| compound | space group | system | method | remark | result |
|---|---|---|---|---|---|
| Ca₂V₃O₈ (calcium vanadium oxide) | C2/m | - | HISS | - | magnetic moment 0.23 μ_B/atom |
| Na₂Al₂As₃ (sodium aluminum arsenide) | P2₁/c | +2.4% biaxial (010) strain at constant perpendicular cell length | r2SCAN | - | strain energy E_s 6.679 meV atom⁻¹; mean in-plane normal stress in the tension-positive convention 1.810 GPa |
| In₂Al₄P₃Sb₃ | P3m1 | - | HSE06 | doubtful: it includes the strain energy of another functional's geometry | ΔH_f -0.34 eV/atom |
| Ge4SPoTe2 | Fmm2 | - | HSE06 | - | computed energy gap 0.46 eV |